First-principles data

1. tetragonal CaFePN in P4/nmm, Zr_Ca center, 1 out of 8: GGA-PBEsol density of states within about 0.4 eV of the Fermi level 0.446 states/eV per atom
2. orthorhombic BaAg₂HfSe₄(001) in I222, 4.2 Å thick: GW (G0W0@r2SCAN) theoretical smallest direct gap 4.774 eV
3. monoclinic ordered Sr₀.₅Ca₀.₅UO₄ in P2/m, V_O× center (site 2 of 4), 24 atoms/cell: GGA-PBEsol (remark: doubtful) largest spin moment on one atom 0.808 μB
4. beta-Ti₃Au, Pb_Ti center, 1 out of 24: r²SCAN lattice constant a 5.114 Å, mean distance from the doped site to its 14 nearest neighbours 3.033 Å, change in volume per atom 1.798 %
5. D022 NbAl3 in I4/mmm, Cd substituting for Al (site 2 of 2), 1 in 27: r2SCAN+D3(BJ) density of states within about 0.4 eV of the Fermi level 0.208 states/eV per atom
6. Sc2NO in R-3m, neutral O vacancy, 28-atom cell: mBEEF density of states within about 0.4 eV of the Fermi level 0.277 states/eV per atom
7. Hf2WAl3 in R-3m, Sn substituting for Al, 1 in 12: HSE density of states within about 0.4 eV of the Fermi level 0.424 states/eV per atom
8. monoclinic ScIBr in P2₁/m: rVV10 lowest optical phonon at the zone centre (negative if imaginary) 54.71 cm⁻¹
9. tetragonal ScGeO(100) in P4/nmm, 9.2 Å thick: mBEEF (remark: doubtful: it includes the strain energy of another functional's geometry) surface energy 1.04 J/m2
10. orthorhombic ErCrO₃(100) in Pnma, 5.5 Å thick: SCAN+rVV10 electron affinity 3.62 eV
11. orthorhombic ordered CdS₀.₆Se₀.₂Te₀.₂(100) in Imm2, 4.3 Å thick: r²SCAN ionization energy 5.49 eV
12. rhombohedral ordered Ag₃In₀.₅Al₀.₅(112̄0) in R3̄, 11.5 Å thick: r²SCAN mean distance to the nearest neighbour 2.693 Å, distance between the film's outermost nuclei 10.04 Å, shortest distance between two atoms 2.609 Å
13. monoclinic AgZnInSe₃ in Cm, Hg_In center, 1 out of 6: DFT-LDA theoretical gap between filled and empty levels 0.000 eV
14. Sc2Hf2N3 in C2/m: r2SCAN+SOC theoretical band gap 0.00 eV
15. zeta′-Au₅Sn(101̄0), 8.8 Å thick: r²SCAN work function 4.80 eV
16. triclinic ordered Hg₀.₅Zn₀.₅Se in P1, Zn_Hg× center (site 1 of 2), 32 atoms/cell: GGA-PBEsol theoretical gap between filled and empty levels 0.000 eV
17. tetragonal Sc₂PdAu in P4/mmm: r2SCAN+SOC volume 18.6 Å³/atom
18. monoclinic Cr₁₆CoNi in C2/m: GGA-PBEsol formation energy 0.09 eV/atom
19. cubic Ti₄Co₁₆CuNi₃ in P4̄3m: r²SCAN (remark: doubtful) density of states within about 0.4 eV of the Fermi level 0.976 states/eV per atom, spin polarisation near the Fermi level -59.09 %, largest spin moment on one atom 1.777 μB, energy of mixing from TiCo4Cu and TiCo4Ni in the F-43m structure -1.604 meV/atom
20. alpha-As2Te3 in C2/m, Au-on-Te substitution (site 3 of 3), substitution level 1/18: HSE (remark: doubtful: it includes the strain energy of another functional's geometry) substitution energy 1.27 eV
21. rhombohedral Ba₂AuN in R3m: GGA-PBEsol lowest optical phonon at the zone centre (negative if imaginary) 54.12 cm⁻¹
22. BaY3Ru in P63/mmc: GGA-PBEsol lowest optical phonon at the zone centre (negative if imaginary) 49.37 cm⁻¹
23. rhombohedral Sb₂SSe₂ in R3m, sheet, layer count 2: HSE03 (remark: doubtful) ionization energy 6.04 eV
24. tetragonal Hg₆S₂Se₃Te in P4̄m2, V_S× center, 24 atoms/cell: AM05 theoretical widest gap near the Fermi level 0.296 eV, theoretical gap between filled and empty levels 0.296 eV
25. Ag4Al3 in R3m, (11-20) surface, 4.4 Å film: HSE work function 4.36 eV
26. TiIr2RhAl4 in R-3m: r²SCAN (remark: not the ground state) net magnetic moment 0.23 μB/atom
27. rhombohedral Ti₃N in R3̄c, Tiᵢ× center, 32-atom cell, Ti-rich growth conditions: HSE (remark: doubtful: it includes the strain energy of another functional's geometry) formation energy 4.59 eV
28. orthorhombic TaTi₂Fe₃As₃ in Amm2: PET-OMat-S (machine-learned potential) bulk modulus 163 GPa
29. trigonal Fe₂Co₂PtNi in P3̄m1: DFT-LDA net magnetic moment 1.64 μB/atom
30. TiCoNiCu in P4mm, (110) surface, 8.4 Å film: AM05 net magnetic moment 0.07 μB/atom
31. Ba2Pt4InSn in P-3m1: GGA-PBEsol bulk modulus 64 GPa
32. 1T-PdSe₂(112̄0), 7.5 Å thick: GGA-PBEsol surface energy 0.90 J/m2